Calculated properties

[r2SCAN+rVV10] H-terminated Si(111) (one H per surface Si atom), etch step (*Si)3Si• + SF4(g) → (*Si)3SiF + SF3(g) (the dangling bond taking F from SF4), periodic slab with a lateral area of 1.15 nm² (remark: not checked against measurements): energy change on adsorption of the intact reactant (negative if bound) = -0.60 eV, ΔE (separated reactants → adsorbed products) = -1.97 eV
[ωB97M-V//r2SCAN+rVV10] α-cristobalite SiO2(101) with 4.9 F atoms per nm², ligand transfer F* + AlCl(CH3)2 → Cl* + AlF(CH3)2, which hands Cl to a top Si atom (originally bonded to 3 O and 1 F), lateral cell area of 1.63 nm² (remark: not checked against measurements): energy of adsorption before the reaction step (negative if bound) = -0.60 eV, ΔE (separated reactants → separated products) = 0.29 eV
[r2SCAN+rVV10] clean 2×1 surface of pseudomorphic Si0.5Ge0.5(001) with the Si in-plane lattice parameter (in-plane strain −2.0%), reaction SiH2Cl2(g) → SiHCl2* + H* (dissociative adsorption) at the two atoms of one dimer (bare Ge and bare Ge), 2.36 nm² slab cell (remark: not checked against measurements; one random arrangement of the alloy): energy of adsorption before reaction, with negative values for bound states = -0.41 eV, E(product) − E(separated reactants) = -1.66 eV
[RPBE//r2SCAN+rVV10] Ge(111)-Cl surface, reaction SiCl2(g) + Cl* → SiCl3* (insertion in a surface bond) at a surface Ge atom, 1.25 nm² slab cell (remark: not checked against measurements): energy of adsorption before reaction, with negative values for bound states = 0.17 eV, E(product) − E(separated reactants) = -0.37 eV
[r2SCAN+rVV10] otherwise H-terminated Si(001)-(2×1), reaction SiHCl3(g) → SiHCl2* + Cl* (dissociative adsorption; SiHCl2 goes to the As atom and Cl to the Si atom) at the two atoms of one dimer (bare Si and bare As), 2.36 nm² slab cell (remark: not checked against measurements): energy of adsorption before reaction, with negative values for bound states = -0.33 eV, E(product) − E(separated reactants) = -0.37 eV
[RPBE//r2SCAN+rVV10] (0001) face of beta-Si3N4 carrying 6.0 NH2 and 6.0 NH groups per square nanometer, etch step (*N)2(*NH)SiF + HF(g) → (*N)2SiF2···*NH2 (HF adding across the Si-N back bond (to *NH); biaxially strained by +2%), periodic slab with a lateral area of 1.56 nm² (remark: not checked against measurements): energy change on adsorption of the intact reactant (negative if bound) = -0.26 eV, energy change on forming the product from the separated reactants = 0.69 eV, relative energy of the product at the best site found (separated reactants as zero) = 0.56 eV